{"formula": "aluminum nitride (AlN)", "case": "Sb_N, charge +3, spin 3/2, about C3v symmetry, nucleus: Al with 4 N at 1.87 to 1.98 Å, 1 Sb at 2.54 Å and 3 Al at 2.55 Å, 2.54 Å from the atom with the most spin", "xc": "DD-PBE0 on HSE06 geometries", "remark": "the ground state is unsure", "²⁷Al CQ [MHz]": 8.39, "N↑ − N↓ in the atom's Voronoi cell [electrons]": 0.042}
{"formula": "θ-alumina", "case": "F_O-H_i, charge +1, spin 1/2, on the O site with 3 Al at a mean 1.83 Å, about C1 symmetry, nucleus: Al with 3 O at 1.73 to 1.77 Å, 1 F at 1.86 Å and 1 H at 1.98 Å, 1.98 Å from the atom with the most spin", "xc": "r2SCAN on HSE06 geometries", "remark": "this charge is never the stable one", "²⁷Al CQ [MHz]": 13.5, "N↑ − N↓ in the atom's Voronoi cell [electrons]": 0.043}